{"formula": "TiPdZn2", "sg": "F-43m", "case": "neutral Zn vacancy (next to 4 Pd and 4 Zn), 32-atom cell", "xc": "DFT-HSE06", "density of states within about 0.4 eV of the Fermi energy [states/eV per atom]": 0.408}
{"formula": "GaAlCu4Ni6", "sg": "C2/m", "xc": "DFT-PBEsol", "theoretical density [g cm⁻³]": 8.790, "nearest-neighbor distance averaged over all atoms [Å]": 2.416, "lattice parameter along the a axis [Å]": 11.71, "b-axis length [Å]": 4.012, "cell parameter along the c axis [Å]": 6.798, "conventional unit-cell parameter β [degrees]": 123.7}
{"formula": "IrRuY4", "sg": "C2/c", "case": "Au_Ir defect, 1/4 substitution", "xc": "DFT-HSE06", "density of states within about 0.4 eV of the Fermi energy [states/eV per atom]": 0.681}
{"formula": "Ga5MoSc2", "sg": "I4mm", "case": "Mg_Sc defect, 1/8 substitution", "xc": "HSEsol", "density of states within about 0.4 eV of the Fermi energy [states/eV per atom]": 0.298}
{"formula": "Pb2ZnRh4Fe", "sg": "P4/mmm", "xc": "PBEsol+DMFT", "largest long-lived d-shell local moment in the paramagnetic state [μB]": 2.920, "largest unscreened (instantaneous) d-shell local moment [μB]": 3.040}
{"formula": "Pb2K2AsSb", "sg": "P3m1", "case": "Se_Sb defect, 1/4 substitution", "xc": "DFT-r2SCAN", "lattice parameter along the a axis [Å]": 4.435, "cell parameter along the c axis [Å]": 12.59, "mean distance between the dopant and its 3 nearest neighbours [Å]": 2.931, "ΔV_atom/V_atom [%]": -0.203}
{"formula": "AgAuTa (110) surface", "sg": "P4/nmm", "case": "6.0 Å thick", "xc": "r²SCAN+SOC", "E_vac − E_F [eV]": 4.53}
{"formula": "Au2Ag2GeSb3", "sg": "P4/mmm", "xc": "PET-OMat-S (machine-learned potential)", "ω_max(Γ) of the simulation cell [1/cm]": 140.5}
{"formula": "TaLaBa2O6", "sg": "C2/m", "case": "Pb_Ta defect, 1/4 substitution", "xc": "DFT-r2SCAN", "lattice parameter along the a axis [Å]": 10.61, "b-axis length [Å]": 6.130, "cell parameter along the c axis [Å]": 6.179, "mean distance between the dopant and its 6 nearest neighbours [Å]": 2.144, "ΔV_atom/V_atom [%]": 1.458}
{"formula": "Al4Ga3BN8", "sg": "Cm", "case": "In_Ga defect (site 2 of 2), 1/12 substitution", "xc": "HSE12", "remark": "doubtful: the cell isn't fully relaxed", "calculated widest band gap in the vicinity of the Fermi level [eV]": 4.612, "calculated E_LUMO − E_HOMO [eV]": 4.612}
{"formula": "Pb4MgSe5", "sg": "C2/m", "case": "v_Se[0] defect (site 3 of 3), 30-atom simulation cell", "xc": "r²SCAN0", "remark": "doubtful", "calculated widest band gap in the vicinity of the Fermi level [eV]": 1.026}
{"formula": "CoBa2B2O6", "sg": "C2/m", "xc": "HISS", "remark": "not the ground state", "net spin moment [Bohr magnetons per atom]": 0.27}
{"formula": "CaGa4O7", "sg": "C2/c", "case": "C substituting for O (site 1 of 4), 1 in 14", "xc": "DFT-r2SCAN", "ΔE_sub [eV]": 7.60}
{"formula": "Ag2Ba4O", "sg": "P2_1/m", "case": "v_Ag[0] defect (site 1 of 2), 28 atoms per supercell, pure elements as reference", "xc": "DFT-HSE06", "remark": "doubtful: it includes the strain energy of another functional's geometry", "defect formation energy [eV]": 0.41}
{"formula": "Zr2NiZn3", "sg": "P63/mmc", "xc": "PET-OMat-S (machine-learned potential)", "volume [Å³ per atom]": 16.0}
{"formula": "InSbSe", "case": "Pb_Sb defect (site 2 of 2) in a sheet, 1/12 substitution", "xc": "r²SCAN+rVV10", "remark": "doubtful: it includes the strain energy of another functional's geometry", "ΔE_sub [eV]": 0.98}